When TS2 of the aqueous Si(NHSiH$_{3}$)$_{2}$F-NHSiH$_{3}$ + H2O reaction assisted by H$_{3}$PO$_{4}$ (Si–N cleavage, cluster model of SiN_x) (3 further explicit waters, etchant at 1 mol/L, associative path; at this point: 2 H transfers) is calculated with ωB97M-V/SMD//B3LYP-D4, the bond order (Wiberg) of the Si–N linkage to the departing fragment is 0.77, the partial charge on the central Si from IAO population analysis is 1.77 e and the IAO partial charge of the leaving nitrogen atom is -1.17 e.
When the third intermediate in the aqueous cleavage of the Si-N bond of Si(NH2)3-N(CH3)SiH3 (a cluster model of SiCN) by HF (3 further explicit waters, etchant at 1 mol/L, associative path; at this point: adduct) is calculated with ωB97M-V/SMD//B3LYP-D4, the bond order (Wiberg) of the Si–N linkage to the departing fragment is 0.36, the partial charge on the central Si from IAO population analysis is 1.76 e, the IAO partial charge of the leaving nitrogen atom is -0.80 e and the Wiberg bond index (WBI) for the new Si-F bond is 0.49.
When the first transition state in the aqueous cleavage of the Si-N bond of Si(OH)3-NH2 (a cluster model of silicon nitride) by water (4 further explicit waters, in pure water, associative path; at this point: Si-O forms and H transfer) is calculated with ωB97M-V/SMD//B3LYP-D4, the bond order (Wiberg) of the Si–N linkage to the departing fragment is 0.43, the partial charge on the central Si from IAO population analysis is 1.84 e, the IAO partial charge of the leaving nitrogen atom is -0.77 e and the Wiberg bond index of the forming Si–O bond is 0.36.
When the first transition state in the aqueous cleavage of the Si-N bond of Si(NH2)3-NHSi(OH)3 (a cluster model of silicon nitride) by water (3 further explicit waters, in pure water, associative path; at this point: Si-O forms and H transfer) is calculated with ωB97M-V/SMD//B3LYP-D4, the bond order (Wiberg) of the Si–N linkage to the departing fragment is 0.77, the partial charge on the central Si from IAO population analysis is 1.73 e, the IAO partial charge of the leaving nitrogen atom is -1.23 e and the Wiberg bond index of the forming Si–O bond is 0.19.
We ran ωB97M-V/SMD//B3LYP-D4 on TS2 of the aqueous Si(OH)$_{3}$-NHSiH$_{3}$ + H2O reaction assisted by H$_{2}$SO$_{4}$ (Si–N cleavage, cluster model of SiN_x) (3 further explicit waters, etchant at 1 mol/L, its parts already together, associative path; at this point: Si-N breaks and H transfer) and found that its bond order (Wiberg) of the Si–N linkage to the departing fragment is 0.34, its partial charge on the central Si from IAO population analysis is 1.88 e and its IAO partial charge of the leaving nitrogen atom is -0.95 e.
We ran ωB97M-V/SMD//B3LYP-D4 on the first transition state in the aqueous cleavage of the Si-N bond of Si(NH2)3-N(SiH3)2 (a cluster model of silicon nitride) by H2SO4 (3 further explicit waters, etchant at 1 mol/L, its parts already together, associative path; at this point: Si-O forms) and found that its bond order (Wiberg) of the Si–N linkage to the departing fragment is 0.84, its partial charge on the central Si from IAO population analysis is 1.76 e, its IAO partial charge of the leaving nitrogen atom is -1.32 e and its Wiberg bond index of the forming Si–O bond is 0.09.
When the first transition state in the aqueous cleavage of the Si-N bond of Si(NH2)3-N(CH3)SiH3 (a cluster model of SiCN) by HF (3 further explicit waters, etchant at 1 mol/L, associative path; at this point: Si-F forms) is calculated with ωB97M-V/SMD//B3LYP-D4, the bond order (Wiberg) of the Si–N linkage to the departing fragment is 0.74, the partial charge on the central Si from IAO population analysis is 1.73 e, the IAO partial charge of the leaving nitrogen atom is -1.02 e and the Wiberg bond index of the forming Si–F bond is 0.16.
We ran ωB97M-V/SMD//B3LYP-D4 on the third transition state in the aqueous cleavage of the Si-N bond of SiF3-NH2 (a cluster model of silicon nitride) by water (helped by H3PO4) (3 further explicit waters, etchant at 1 mol/L, associative path; at this point: Si-N breaks) and found that its bond order (Wiberg) of the Si–N linkage to the departing fragment is 0.10, its partial charge on the central Si from IAO population analysis is 2.10 e and its IAO partial charge of the leaving nitrogen atom is -0.85 e.
When the third transition state in the aqueous cleavage of the Si-N bond of Si(OSiH3)(NH2)2-NHSiH3 (a cluster model of silicon oxynitride) by OH⁻ (3 further explicit waters, etchant at 1 mol/L, associative path; at this point: Si-N breaks) is calculated with ωB97M-V/SMD//B3LYP-D4, the bond order (Wiberg) of the Si–N linkage to the departing fragment is 0.20, the partial charge on the central Si from IAO population analysis is 1.78 e and the IAO partial charge of the leaving nitrogen atom is -0.99 e.
We ran ωB97M-V/SMD//B3LYP-D4 on the first transition state in the aqueous cleavage of the Si-N bond of Si(CH3)(OH)2-NHSiH3 (a cluster model of SiCN) by F⁻ (3 further explicit waters, etchant at 1 mol/L, associative path; at this point: Si-F forms) and found that its bond order (Wiberg) of the Si–N linkage to the departing fragment is 0.72, its partial charge on the central Si from IAO population analysis is 1.76 e, its IAO partial charge of the leaving nitrogen atom is -1.17 e and its Wiberg bond index of the forming Si–F bond is 0.20.
We ran ωB97M-V/SMD//B3LYP-D4 on the fourth transition state in the aqueous cleavage of the Si-N bond of Si(NH2)2(OH)-NHSiH3 (a cluster model of silicon nitride) by HF2⁻ (3 further explicit waters, etchant at 1 mol/L, associative path; at this point: Si-N breaks) and found that its bond order (Wiberg) of the Si–N linkage to the departing fragment is 0.21, its partial charge on the central Si from IAO population analysis is 1.84 e and its IAO partial charge of the leaving nitrogen atom is -0.97 e.
When TS2 of the aqueous Si(OH)$_{2}$F-NHSiH$_{3}$ + H2O reaction assisted by H$_{3}$PO$_{4}$ (Si–N cleavage, cluster model of SiN_x) (3 further explicit waters, etchant at 1 mol/L, associative path; at this point: H transfer) is calculated with ωB97M-V/SMD//B3LYP-D4, the bond order (Wiberg) of the Si–N linkage to the departing fragment is 0.62, the partial charge on the central Si from IAO population analysis is 1.90 e and the IAO partial charge of the leaving nitrogen atom is -1.09 e.
When the first TS on the Si–N cleavage pathway for attack of HF together with H$_{3}$O⁺ on the SiCN model cluster Si(OH)$_{3}$-NHCH$_{3}$ in water (3 further explicit waters, etchant at 1 mol/L, its parts already together, associative path; at this point: Si-F forms and H transfer) is calculated with ωB97M-V/SMD//B3LYP-D4, the bond order (Wiberg) of the Si–N linkage to the departing fragment is 0.50, the partial charge on the central Si from IAO population analysis is 1.91 e, the IAO partial charge of the leaving nitrogen atom is -0.64 e and the Wiberg bond index of the forming Si–F bond is 0.16.
We ran ωB97M-V/SMD//B3LYP-D4 on the second intermediate in the aqueous cleavage of the Si-N bond of Si(NHSiH3)(OSiH3)(OH)-NHSiH3 (a cluster model of silicon oxynitride) by HF2⁻ (3 further explicit waters, etchant at 1 mol/L, associative path; at this point: adduct) and found that its bond order (Wiberg) of the Si–N linkage to the departing fragment is 0.77, its partial charge on the central Si from IAO population analysis is 1.83 e, its IAO partial charge of the leaving nitrogen atom is -1.18 e and its Wiberg bond index (WBI) for the new Si-F bond is 0.47.
We ran ωB97M-V/SMD//B3LYP-D4 on the second intermediate in the aqueous cleavage of the Si-N bond of Si(OH)3-NHSiH3 (a cluster model of silicon nitride) by water (helped by H2PO4⁻) (3 further explicit waters, etchant at 1 mol/L, associative path; at this point: adduct) and found that its bond order (Wiberg) of the Si–N linkage to the departing fragment is 0.37, its partial charge on the central Si from IAO population analysis is 1.85 e and its IAO partial charge of the leaving nitrogen atom is -0.94 e.
When the second intermediate in the aqueous cleavage of the Si-N bond of Si(OH)3-NH2 (a cluster model of silicon nitride) by OH⁻ (4 further explicit waters, etchant at 1 mol/L, associative path; at this point: adduct) is calculated with ωB97M-V/SMD//B3LYP-D4, the bond order (Wiberg) of the Si–N linkage to the departing fragment is 0.40, the partial charge on the central Si from IAO population analysis is 1.85 e and the IAO partial charge of the leaving nitrogen atom is -0.76 e.
We ran ωB97M-V/SMD//B3LYP-D4 on the first transition state in the aqueous cleavage of the Si-N bond of Si(NHSiH3)2(NH2)-NH2 (a cluster model of silicon nitride) by water (3 further explicit waters, in pure water, associative path; at this point: Si-O forms) and found that its bond order (Wiberg) of the Si–N linkage to the departing fragment is 0.55, its partial charge on the central Si from IAO population analysis is 1.74 e, its IAO partial charge of the leaving nitrogen atom is -0.79 e and its Wiberg bond index of the forming Si–O bond is 0.14.
When the second transition state in the aqueous cleavage of the Si-N bond of SiF2-NH in the ring SiF2NH(SiH2NH)2 (a cluster model of silicon nitride) by water (3 further explicit waters, in pure water, associative path; at this point: H transfer) is calculated with ωB97M-V/SMD//B3LYP-D4, the bond order (Wiberg) of the Si–N linkage to the departing fragment is 0.69, the partial charge on the central Si from IAO population analysis is 1.86 e and the IAO partial charge of the leaving nitrogen atom is -1.17 e.
When the second transition state in the aqueous cleavage of the Si-N bond of Si(NH2)3-NHSiF3 (a cluster model of silicon nitride) by HF with H3O⁺ (3 further explicit waters, etchant at 1 mol/L, its parts already together, associative path; at this point: 2 H transfers) is calculated with ωB97M-V/SMD//B3LYP-D4, the bond order (Wiberg) of the Si–N linkage to the departing fragment is 0.74, the partial charge on the central Si from IAO population analysis is 1.76 e and the IAO partial charge of the leaving nitrogen atom is -1.20 e.
When the third intermediate in the aqueous cleavage of the Si-N bond of Si(NHSiH3)2(OH)-NHSiH3 (a cluster model of silicon nitride) by NH2OH (by its O) (3 further explicit waters, etchant at 1 mol/L, associative path; at this point: adduct) is calculated with ωB97M-V/SMD//B3LYP-D4, the bond order (Wiberg) of the Si–N linkage to the departing fragment is 0.41, the partial charge on the central Si from IAO population analysis is 1.73 e and the IAO partial charge of the leaving nitrogen atom is -0.94 e.
When the initial intermediate in the rupture of the Si-N bond of Si(NH$_{2}$)F$_{2}$-NHSiH$_{3}$, a molecular model of silicon nitride, by the OH⁻ anion in water (3 further explicit waters, etchant at 1 mol/L, associative path; at this point: adduct) is calculated with ωB97M-V/SMD//B3LYP-D4, the bond order (Wiberg) of the Si–N linkage to the departing fragment is 0.74, the partial charge on the central Si from IAO population analysis is 1.86 e, the IAO partial charge of the leaving nitrogen atom is -1.19 e and the Wiberg bond index (WBI) for the new Si-O bond is 0.65.
We ran ωB97M-V/SMD//B3LYP-D4 on the first intermediate in the aqueous cleavage of the Si-N bond of Si(NHSiH3)(NH2)2-NHSiH3 (a cluster model of silicon nitride) by acid hydrolysis with H3O⁺ (3 further explicit waters, etchant at 1 mol/L, associative path; at this point: adduct) and found that its bond order (Wiberg) of the Si–N linkage to the departing fragment is 0.78, its partial charge on the central Si from IAO population analysis is 1.72 e, its IAO partial charge of the leaving nitrogen atom is -1.18 e and its Wiberg bond index (WBI) for the new Si-O bond is 0.39.
We ran ωB97M-V/SMD//B3LYP-D4 on the fifth intermediate in the aqueous cleavage of the Si-N bond of Si(OH)-NH at a corner of the cage Si4(NH)6, whose other corners bear H (a cluster model of silicon nitride) by water (helped by H3PO4) (3 further explicit waters, etchant at 1 mol/L, associative path; at this point: adduct) and found that its bond order (Wiberg) of the Si–N linkage to the departing fragment is 0.40, its partial charge on the central Si from IAO population analysis is 1.77 e and its IAO partial charge of the leaving nitrogen atom is -0.96 e.
When the third transition state in the aqueous cleavage of the Si-N bond of Si(NH2)3-NHSi(OH)3 (a cluster model of silicon nitride) by acid hydrolysis with H3O⁺ (3 further explicit waters, etchant at 1 mol/L, associative path; at this point: 2 H transfers) is calculated with ωB97M-V/SMD//B3LYP-D4, the bond order (Wiberg) of the Si–N linkage to the departing fragment is 0.73, the partial charge on the central Si from IAO population analysis is 1.74 e and the IAO partial charge of the leaving nitrogen atom is -1.21 e.